According to DFT (r2SCAN), an O atom (bonded to 3 In and 2 Zn; to 3 In and 1 Zn without the defect; 3.98 Å from the defect) at an O vacancy (charge +2; the missing O was bonded to 2 In and 1 Zn; nearest metals In at 2.0 Å, In at 2.1 Å, Zn at 2.3 Å, Ga at 3.1 Å and Zn at 3.2 Å) in low-density amorphous structure of InGaZnO4 at 5.24 grams per cubic centimetre (remark: not checked against measurements; a learned potential made the glass; includes a lasting rearrangement of the glass; without the cell's charged background, about 0.2 eV higher per unit of positive charge; with the core hole its sign may differ) has an initial-state O 1s binding-energy shift (relative to its element's mean in the defect-free film) of 0.37 eV and an initial-state O 1s binding-energy shift (relative to the same atom without the defect) of 0.65 eV.